Calculated properties

compound, symmetry, case, method, remark, result
antiperovskite Ca3BiN, Pm-3m, -, DFT-r2SCAN, -, lattice dilation term of the bandgap temperature coefficient at 300 K 0.06 meV/K; implicit (lattice dilation) part of the zero-point bandgap correction 9 meV; thermal expansion contribution to the band gap renormalization at 300 K (including zero-point expansion) 21 meV
Pt2Mo-type VNi2, Immm, -, DFT-r2SCAN, -, Drude plasma energy 5.4 eV; r.m.s. band velocity at the Fermi level 0.39 ×10⁶ m/s; N(EF) for both spins 0.81 per eV per atom; electron–phonon mass-enhancement parameter λ 0.38; electron–phonon transport coupling constant λtr 0.44; phonon energy at which the cumulative transport electron-phonon coupling reaches half its total 24 meV
LiDyGe, P-62m, holes, r2SCAN with spin–orbit coupling, "The undoped crystal's own electrons and holes change the coefficient by 10 μV/K or more up to 10²⁰ per cm³ at 300 K, up to 10²⁰ at 600 K and up to 10²¹ at 900 K, and the second set's often at heavier doping and lower temperature too. Those values, of which some even have their sign reversed, hang on the overlap, and on giving electrons and holes the same relaxation time. r2SCAN can close a real gap. In the DFT code and without spin-orbit coupling, HSE06 gives these bands no gap", 300 K Seebeck coefficient when doped to 1e+18 carriers per cubic centimeter -41 uV/K; 300 K Seebeck coefficient when doped to 1e+19 carriers per cubic centimeter -36 uV/K; 300 K Seebeck coefficient when doped to 1e+20 carriers per cubic centimeter 33 uV/K; 300 K Seebeck coefficient when doped to 1e+21 carriers per cubic centimeter 30 uV/K
MgTiNi2Sb2, I-42d, -, DFT-r2SCAN, -, vib. free energy (50 K) 36 meV atom⁻¹; vib. free energy (100 K) 34 meV atom⁻¹; vib. free energy (200 K) 19 meV atom⁻¹; vib. free energy (298 K) -6 meV atom⁻¹; vib. free energy (600 K) -126 meV atom⁻¹; vib. free energy (1000 K) -344 meV atom⁻¹
BaCoCuO5Y, P4mm, temp. 300 K, r2SCAN+U, -, a-axis lattice thermal conductivity of a single 100 nm grain 4.6 W/m-K; intragrain lattice thermal conductivity along b for a grain size of 100 nm 4.6 W/m-K; intragrain lattice thermal conductivity along c for a grain size of 100 nm 1.6 W/m-K
P2Se6Zr, R3, temp. 300 K, r2SCAN+rVV10, -, κL along a 2.8 W/m-K; lattice contribution to the b-axis thermal conductivity 2.8 W/m-K; LTC along the c-axis 0.82 W/m-K
CoGe(BO3)2, R-3, at 300 K, r2SCAN+U, -, size of cubic forces relative to harmonic forces in per cent for classical thermal motion 12; percentage of the inverse lifetime of heat-carrying phonons due to four-phonon collisions 4; percentage contribution of tunneling to thermal conductivity 1
HgMg4S5, R3m, -, DFT-r2SCAN, -, formation enthalpy -1.35 eV per atom
Br3GaLi, P2_1/m, -, r2SCAN+rVV10, -, first-neighbor distance r(Ga–Br) 2.39 Å; first-neighbor distance r(Ga–Ga) 2.39 Å; first-neighbor distance r(Li–Br) 2.68 Å
Cs2I6O18Zr, R-3, -, DFT-r2SCAN, -, static k value 12.4
B6Ba3O16Si2, P-1, electron transport, HSE06 with spin–orbit coupling, -, peak relaxation-time-normalized power factor at 300 K 3.1 ×10¹⁰ W/(m K² s); peak relaxation-time-normalized power factor at 600 K 7.4 ×10¹⁰ W/(m K² s); peak relaxation-time-normalized power factor at 900 K 11 ×10¹⁰ W/(m K² s)
GeLiNbO5, Pnma, -, DFT-r2SCAN, -, per-axis rms displacement of Li atoms from equilibrium at 0 K 0.104 Å; per-axis rms displacement of Ge atoms from equilibrium at 0 K 0.035 Å; per-axis rms displacement of Nb atoms from equilibrium at 0 K 0.033 Å; per-axis rms displacement of O atoms from equilibrium at 0 K 0.060 Å
Bi2(SeO3)3, P21/c, at 300 K, DFT-r2SCAN, -, κL along a 0.82 W/m-K; lattice contribution to the b-axis thermal conductivity 1.1 W/m-K; LTC along the c-axis 0.96 W/m-K
AsLaSeZn, R-3m, -, r2SCAN+rVV10, -, rms displacement of La along c at 298 K 0.134 Å; root-mean-square displacement of lanthanum perpendicular to the c axis at 298 K 0.092 Å; rms displacement of Zn along c at 298 K 0.114 Å; root-mean-square displacement of zinc perpendicular to the c axis at 298 K 0.112 Å; rms displacement of As along c at 298 K 0.099 Å; root-mean-square displacement of arsenic perpendicular to the c axis at 298 K 0.091 Å
Co2LiO4, P2/m, temp. 600 K, r2SCAN+U, -, "median phonon group velocity (heat-carrying modes, κ_max direction) 4.1 km s⁻¹; κ-weighted median phonon lifetime for transport along the most conductive direction 1.3 ps"
H2LiO4P, Pna2_1, -, DFT-r2SCAN, signs depend on the cell's orientation, piezoelectric charge coefficient d15 0.5 pC/N; piezoelectric charge coefficient d24 7.6 pC/N; piezoelectric charge coefficient d31 0.5 pC/N; piezoelectric charge coefficient d32 0.7 pC/N; piezoelectric charge coefficient d33 3.7 pC/N